At the DFT (PBEsol) level, Pd₄Y₃LaO₁₀ in Pm, #6 (biaxial ε∥ = -2.4%, (001) plane) shows a volume of 12 Å³ per atom.